First-principles data

CHCHCCHO adsorbed on Ru(10-15); rev-vdW-DF2; Bader charge on the adsorbate (net): -1.13 e; ΔΦ upon adsorption (1 adsorbate per 1.35 nm²): -0.28 eV; upper end of the adsorbate's harmonic vibrational spectrum: 2989 1/cm
SiH<sub>2</sub>I<sub>2</sub> adsorbed at the fluorinated (0001) face of α-Al<sub>2</sub>O<sub>3</sub>, 15.3 bridging F per square nanometre, undissociated, 0.73 molecules/nm²; r2SCAN+rVV10; Bader charge on the adsorbate (net, positive for electron loss): 0.04 e; vacuum level shift ΔE<sub>vac</sub> due to adsorption: 0.00 eV
SiH2I adsorbed on Mo(321); rev-vdW-DF2 (remark: some starts fell apart, so it may be short-lived); Bader charge on the adsorbate (net): -0.58 e; ΔΦ upon adsorption (1 adsorbate per 1.11 nm²): 0.29 eV; upper end of the adsorbate's harmonic vibrational spectrum: 1424 1/cm
CHNH on the (111) surface of nickel; rev-vdW-DF2; Bader charge on the adsorbate (net): -0.44 e; ΔΦ upon adsorption (1 adsorbate per 0.85 nm²): -0.77 eV; upper end of the adsorbate's harmonic vibrational spectrum: 3342 1/cm
dicobalt hexacarbonyl tert-butylacetylene adsorbed on TiN(111), with a full layer of O in the places of the next N, and H on one O in three, undissociated, 0.62 molecules/nm²; r2SCAN+rVV10 (remark: an idealized termination); Bader charge on the adsorbate (net, positive for electron loss): -0.02 e; adsorbate-induced work function change: 0.27 eV
HBr/β-Si<sub>3</sub>N<sub>4</sub>(0001) adsorption system with site densities of 6.0 per nm² for NH<sub>2</sub> and 6.0 per nm² for NH, undissociated, 0.67 molecules/nm²; r2SCAN+rVV10 (remark: at best metastable, as a reacted form is lower in r2SCAN+rVV10); Bader charge on the adsorbate (net, positive for electron loss): -0.01 e; vacuum level shift ΔE<sub>vac</sub> due to adsorption: -0.09 eV
ZnEt2 adsorbed on hydroxylated wurtzite ZnO(10-10), with 3.0 terminal OH, 3.0 bridging OH and 3.0 H2O per nm², undissociated, 0.75 molecules/nm²; r2SCAN+rVV10; Bader charge on the adsorbate (net, positive for electron loss): -0.01 e; vacuum level shift ΔE<sub>vac</sub> due to adsorption: 0.17 eV
SiHCH<sub>3</sub>* on Si-terminated NiSi<sub>2</sub>(111); rev-vdW-DF2; Bader charge on the adsorbate (net): 0.24 e; ΔΦ upon adsorption (1 adsorbate per 1.15 nm²): -0.32 eV; upper end of the adsorbate's harmonic vibrational spectrum: 3029 1/cm
cyclo[CH(SiH)CHCHCHCH]/CoSi<sub>2</sub>(111) adsorption system (Si-terminated surface); rev-vdW-DF2; Bader charge on the adsorbate (net): 0.20 e; ΔΦ upon adsorption (1 adsorbate per 1.12 nm²): -0.70 eV; upper end of the adsorbate's harmonic vibrational spectrum: 3138 1/cm
SiCl4 adsorbed on α-quartz SiO2(0001) with 9.7 F per nm², coverage 0.70 per nm², intact; r2SCAN+rVV10; Bader charge on the adsorbate (net, positive for electron loss): 0.03 e; vacuum level shift ΔE<sub>vac</sub> due to adsorption: -0.05 eV
Si(CH<sub>3</sub>)<sub>2</sub>(CHCH<sub>2</sub>) on the (111) surface of copper; rev-vdW-DF2; Bader charge on the adsorbate (net): 0.01 e; ΔΦ upon adsorption (1 adsorbate per 0.9 nm²): -0.77 eV; upper end of the adsorbate's harmonic vibrational spectrum: 3084 1/cm
Ti(CH3CH(CH3)O)(CH3C(CH3)O) adsorbed on Si/Ti-terminated C54-TiSi2(131) (axes a < b < c); rev-vdW-DF2; Bader charge on the adsorbate (net): -0.06 e; ΔΦ upon adsorption (1 adsorbate per 1.11 nm²): -0.90 eV; upper end of the adsorbate's harmonic vibrational spectrum: 3020 1/cm
Rh(CH<sub>2</sub>CHCH<sub>2</sub>) on the (111) surface of rhodium; rev-vdW-DF2; Bader charge on the adsorbate (net): 0.18 e; ΔΦ upon adsorption (1 adsorbate per 1.01 nm²): -0.79 eV; upper end of the adsorbate's harmonic vibrational spectrum: 3114 1/cm
AlI3 adsorbed on Al/Ir-terminated IrAl(110) precovered with 7.8 Cl per nm², 1.02 nm² cell; rev-vdW-DF2 (remark: the layer rearranges into a higher form than its reference, and a lower one may exist); Bader charge on the adsorbate (net): 0.48 e; change in work function due to adsorption: 0.53 eV; upper end of the adsorbate's harmonic vibrational spectrum: 387 1/cm
NMe3 adsorbed on bare NiSi(010), in the setting Pnma, whose b is the shortest axis, coverage 0.89 per nm², intact; r2SCAN+rVV10 (remark: the thin slab distorts); Bader charge on the adsorbate (net, positive for electron loss): -0.03 e; adsorbate-induced work function change: -1.16 eV
HCl adsorbed on Si-terminated tetragonal MoSi2(112) precovered with 4.8 Cl per nm², 1.24 nm² cell; rev-vdW-DF2; Bader charge on the adsorbate (net): -0.01 e; change in work function due to adsorption: -0.01 eV; upper end of the adsorbate's harmonic vibrational spectrum: 2604 1/cm